Calculated properties

| Formula | Space group | System | Functional | Remark | Result |
|---|---|---|---|---|---|
| the reaction SiH2N(CH3)2* → SiHN(CH3)2* + H* on Sc/Si-terminated ScSi(010) (axes c < a < b) | - | - | r2SCAN+rVV10//rev-vdW-DF2 | not checked against measurements; the program warned about an electronic state | reaction energy (each species adsorbed separately) -0.22 eV |
| h-BN | P63/mmc | vacancy of B next to interstitial H, at the measured lattice, charge -2, C1 symmetry | DFT-r2SCAN | the structure may be metastable in r2SCAN | bond length H-N (at the defect) 1.058 Å; distance H···N (to the nearest acceptor that the defect's H faces) 1.661 Å; net spin moment 0 μB |
| gaseous Zn(SiMe3) | - | name: (trimethylsilyl)zinc | binary-encounter-Bethe (BEB) theory on Hartree-Fock orbitals with an ωB97M-V threshold | not checked against measurements | total electron-impact ionization cross section at 8 eV 0.580 Å²; total electron-impact ionization cross section at 10 eV 1.27 Å²; total electron-impact ionization cross section at 12 eV 2.13 Å²; total electron-impact ionization cross section at 15 eV 3.77 Å²; total electron-impact ionization cross section at 20 eV 7.35 Å²; total electron-impact ionization cross section at 30 eV 12.1 Å² |
| gaseous NiH⁺ | - | triplet, cation of: nickel monohydride | ωB97X-D3(BJ) | - | Ni-H distance 1.481 Å |
| tetragonal (P42/nmc) HfO2 | - | clamped to the polar phase's (011) plane at 0% biaxial strain, in its own lowest orientation | r2SCAN+rVV10 | - | density 10.528 g/cm³; effective polar phonon frequency 129 cm-1 |
| stack of monoclinic HfO2(001) between TaC(001) electrodes | - | interface number 1 | LAK | one small model of the interface; the same calculation in HSE06 failed its lab check | electron barrier from the Fermi level to the oxide's CBM 0.63 eV |
| gas-phase dissociative electron attachment e⁻ + Mg(vinyl)Cl → Mg(vinyl) + Cl⁻ | - | - | PBE0-D3(BJ)//ωB97X-D3(BJ) | not checked against measurements | thermochemical threshold energy at 0 K 1.22 eV |
| pristine Mo(110) | - | reaction [C4H9O3P]H* + Ru(EtCp)2 → [C4H9O3P]Ru(EtCp)* + EtCpH (Ru(EtCp)2 = bis(ethylcyclopentadienyl)ruthenium) at a full inhibitor layer of butylphosphonic acid (bound by BuPO3H2 → PC4H10O3* + ½ H2; 5.9 per nm²), simulation cell cross-section 1.54 nm² | rev-vdW-DF2//r2SCAN+rVV10 | not checked against measurements; a structure isn't fully relaxed; from a constrained structure, not a true saddle | transition-state energy (relative to the separated reactants) 7.81 eV; activation barrier (from the adsorbed state) 8.26 eV |
| amorphous 1:1:4 indium-gallium-zinc oxide | - | Zn atom (bonded to 4 O and 1 H; to 4 O without the defect; 1.89 Å from the defect) at an O vacancy holding one H (charge +1; as H on metal; the missing O was bonded to 2 Ga and 1 Zn; nearest metals Zn at 1.9 Å, Ga at 1.9 Å, Ga at 1.9 Å, Ga at 3.2 Å and Ga at 3.4 Å) | LAK on r2SCAN geometries | such values missed their lab check; a learned potential made the glass | quadrupole coupling C_Q of ⁶⁷Zn -15.8 MHz |
| Si | - | substitutional Y dopant, defect charge -1, Y relaxes away from the ideal site | DFT-r2SCAN | rough, as an atom is too loosely held to be harmonic | on-site force constant of Y (softest direction) 4.7 eV/Å²; on-site force constant of Y (intermediate direction) 4.7 eV/Å²; on-site force constant of Y (stiffest direction) 11.5 eV/Å² |
| Ge | - | substitutional C dopant, uncharged defects, concentration 1×10^20 cm^-3 | r2SCAN + T-matrix and Boltzmann transport | this method missed its lab check | lattice thermal conductivity at 300 K (with only the defect's mass change) 51.9 W/(m K); lattice thermal conductivity at 300 K (with only the defect's force-constant change) 50.0 W/(m K) |
| an isolated pair of neutral P and Hg atoms | - | lowest electronic state found, classical scattering by the repulsive part of the potential, by centre-of-mass energy | scalar-relativistic CCSD(T) | not checked against measurements | momentum-transfer cross section (at 100 eV) 4.17 Å²; momentum-transfer cross section (at 300 eV) 2.61 Å²; momentum-transfer cross section (at 1000 eV) 1.40 Å² |